DFT results

formula; symmetry; case; method; result
Fe2CoNi4W; P4/mmm; 1 + 1 superlattice; GAM; "electronic DOS in a window of about ±0.4 eV centered on the Fermi energy 1.040 states/eV per atom; spin polarization P close to the Fermi level -42.50 %; maximum spin magnetic moment on a single atom 2.979 μ_B"
ordered Ta₀.₅Nb₀.₅Co₂; F4̄3m; periodic 1/1 multilayer; SevenNet-0 (machine-learned potential); incompressibility 208 GPa
Mo1 Ti1; Pmma; periodic 2/2 multilayer; DFT-PBEsol; electronic DOS in a window of about ±0.4 eV centered on the Fermi energy 1.303 states/eV per atom
SrLi2O2; I41/amd; -; MACE-MPA-0 (machine-learned potential); incompressibility 61 GPa